DFT results

NaTlSr2Cl6 (R3) | r2SCAN+rVV10 | number of electrons in occupied 6s states per Tl atom: 2.0 | centroid of the occupied Tl 6s PDOS (E_VBM = 0): -2.82 eV | number of electrons in occupied 6p states per Tl atom: 0.8 | number of electrons in occupied 3p states per Cl atom: 5.7 | centroid of the occupied Cl 3p PDOS (E_VBM = 0): -1.65 eV
YZrIr2Ga4 (Amm2) | r2SCAN | number of electrons in occupied 4s states per Ga atom: 1.1 | occupied Ga 4s band center relative to the Fermi level: -7.00 eV | number of electrons in occupied 4p states per Ga atom: 2.2 | occupied Ga 4p band center relative to the Fermi level: -3.30 eV